harmonic transition-state theory on r²SCAN+rVV10//rev-vdW-DF2 predicts that the reaction (CH3)2NNH2* → CH3N(CH2)NH2* + H* on Ir(111) precovered with 1.9 hfac per nm² (1.61 nm² cell, hfac: hexafluoroacetylacetonate) (remark: the same calculation in rev-vdW-DF2 missed its lab check on clean surfaces' barriers; any barrier to entering the layer is left out; may be too fast, as any rise to the separated fragments isn't counted) has a log10 of the reactive sticking coefficient at 300 °C, neglecting site blocking by the layer of 0.0.
harmonic transition-state theory on rev-vdW-DF2 predicts that the reaction Ru(cod)(CO)3* → Ru(cod)(CO)2* + CO* on Ru(0001) precovered with 10.1 H per nm² (1.59 nm² cell, cod: 1,5-cyclooctadiene) (remark: this method missed its lab check on clean surfaces' barriers; the search may have missed a lower arrangement of the layer; may be too fast, as any rise to the separated fragments isn't counted) has a log10 of the reactive sticking coefficient at 300 °C, neglecting site blocking by the layer of 0.0.
harmonic transition-state theory on optB88-vdW//rev-vdW-DF2 gives the reaction Cu(P(CH3)3)(Cp)* → Cu(P(CH3)3)* + (Cp)* on Al-terminated θ-CuAl2(001) precovered with 6.0 C2H5 per nm² (cell cross-section 1.83 nm^2) (remark: the same calculation in rev-vdW-DF2 missed its lab check on clean surfaces' barriers; the saddle has no imaginary mode on a rigid slab; the surface itself rearranges; the layer rearranges into a higher form than its reference, and a lower one may exist; the search may have missed a lower arrangement of the layer; getting through the layer probably has a higher barrier; may be too fast, as any rise to the separated fragments isn't counted) a log10 of the reactive sticking coefficient at 300 °C, neglecting site blocking by the layer of -19.8.
harmonic transition-state theory on optB88-vdW//rev-vdW-DF2 gives Si3H8(a) → SiH3SiH2(a) + SiH3(a) on Si-terminated NbSi2(10-12) with 7.8 adsorbed CH3 per nm² (cell cross-section 1.53 nm^2) (remark: the same calculation in rev-vdW-DF2 missed its lab check on clean surfaces' barriers; the saddle has no imaginary mode on a rigid slab; the surface itself rearranges; the layer rearranges into a higher form than its reference, and a lower one may exist; may include a further rebuilding of the surface; further bonds break past the saddle) a log10 of the reactive sticking coefficient at 300 °C, neglecting site blocking by the layer of -14.0.
harmonic transition-state theory on rev-vdW-DF2 predicts that the elementary step AlH3(N(CH3)3)(ads) → AlH3(ads) + N(CH3)3(ads) on Mo(110) bearing a Cl precoverage of 8.0 nm⁻² (cell cross-section 1.12 nm^2) (remark: this method missed its lab check on clean surfaces' barriers; the barrier may be too high, as the path starts above the reactants' lowest state; the layer rearranges into a higher form than its reference, and a lower one may exist; only an estimate, as no saddle converged; may be too fast, as any rise to the separated fragments isn't counted) has a log10 of the reactive sticking coefficient at 300 °C, neglecting site blocking by the layer of -7.0.
harmonic transition-state theory on optB88-vdW//rev-vdW-DF2 gives the reaction Rh(MeCp)(chd)* → Rh(cyclo[CH2CHCHCHCHCH])(MeCp)* + H* on Rh(111) precovered with 1.3 (MeCp) per nm² (1.57 nm² cell, chd: 1,3-cyclohexadiene) (remark: the same calculation in rev-vdW-DF2 missed its lab check on clean surfaces' barriers; any barrier to entering the layer is left out; may be too fast, as any rise to the separated fragments isn't counted) a log10 of the reactive sticking coefficient at 300 °C, neglecting site blocking by the layer of -0.1.
harmonic transition-state theory on RPBE//rev-vdW-DF2 gives the dissociation SiHCl3* → SiCl3* + H* on the mixed Ni/Si-terminated NiSi(111) surface precovered with 1.9 dmap per nm² (1.54 nm² cell, dmap: 1-dimethylamino-2-propoxide) (remark: the layer has a lower arrangement that the search missed; the barrier may be too low, as DFT didn't follow the whole path; may be too fast, as any rise to the separated fragments isn't counted) a log10 of the reactive sticking coefficient at 300 °C, neglecting site blocking by the layer of -14.6.
harmonic transition-state theory on r²SCAN+rVV10//rev-vdW-DF2 gives the reaction AlH3(N(CH3)3)* → AlH2(N(CH3)3)* + H* on Al-terminated Al3Ti(110) precovered with 17.9 Ti per nm² (cell cross-section 1.4 nm^2) (remark: the same calculation in rev-vdW-DF2 missed its lab check on clean surfaces' barriers; the surface itself rearranges; the program warned about an electronic state; may be too fast, as any rise to the separated fragments isn't counted) a log10 of the reaction probability per gas-surface collision at 300 °C of 0.0.